Calculated properties

Crystal; Space group; System; Theory; Remark; Result
YInSb2N4; Pmm2; -; PBE; -; mean density of states in a window of roughly ±0.2 eV centred on EF 0.160 states/eV per atom
ZrBaTe6; Amm2; biaxially strained by +1.5% in the (001) plane; PBE; -; mean density of states in a window of roughly ±0.2 eV centred on EF 0.444 states/eV per atom
HAsTe3; R-3; -; LDA; -; mean density of states in a window of roughly ±0.2 eV centred on EF 0.492 states/eV per atom
MoPbS2Se2; Cm; -; LDA; -; mean density of states in a window of roughly ±0.2 eV centred on EF 0.446 states/eV per atom
AuCu2Cl3; P-3m1; -; PBE+D3; doubtful; mean density of states in a window of roughly ±0.2 eV centred on EF 0.277 states/eV per atom
MoCrB8; C2/m; constrained to the CrMnB8 lattice; PBEsol; -; mean density of states in a window of roughly ±0.2 eV centred on EF 0.110 states/eV per atom
Sn2CuAu; P-3m1; ε_[0001] = -3.6%, uniaxial; TPSS; -; "mean density of states in a window of roughly ±0.2 eV centred on EF 0.312 states/eV per atom; mean magnitude of the group velocity on the Fermi surface 11.70 10⁵ m/s"
Mn2Ge2Se3Te; Pm; ε_[100] = -2.4%, uniaxial; rev-vdW-DF2; -; "mean density of states in a window of roughly ±0.2 eV centred on EF 0.295 states/eV per atom; spin polarization near the Fermi level -16.37 %; maximum site-projected spin moment 4.251 μB; strain energy per atom 2.591 meV per atom; σ_uniaxial (tensile > 0) -1.563 GPa"